Sn on Hf's site next to a vacancy of Hf in monoclinic HfO2 (P21/c) was studied in PBE0 (remark: the host may rearrange around Sn_Hf–v_Hf(0); Sn_Hf–v_Hf can rearrange into a lower defect; the host may rearrange around v_Hf(0)), where its binding energy (Sn_Hf^× + V_Hf^× -> (Sn_Hf-V_Hf)^×, positive if bound) equals -0.65 eV.

An Al atom occupying a Be lattice site in Zn3BeO4 (Pmn21) (at the defect's most favorable μ limit) was studied in r²SCAN with HSE06 band edges, where its defect formation energy E^f for a mid-gap Fermi level equals -0.88 eV.

Within r²SCAN with HSE06 band edges, the Mg vacancy in MgZn2(AsO4)2 (P21/c) (remark: further charges may be stable) is found to have an E_ZPL (electron capture, initial charge -1) of 2.57 eV, a lattice relaxation energy for electron capture by the -1 charge state of 1.33 eV, an avg. phonon energy (e⁻ capture at q = -1) of 58 meV, a lower bound on the Huang–Rhys factor S for electron capture in charge state -1 of 22.8, a classical energy barrier to non-radiative electron capture by the defect in charge state -1 of 0.29 eV and a luminescence band maximum for radiative capture of an electron by the defect with charge -1 of 1.23 eV.

Within r²SCAN+rVV10, AgCd2GaTe4(101) (I-42m) (terminated by half a plane of Ag, with Te beneath, from the bulk band edges) is found to have an EA of 4.28 eV.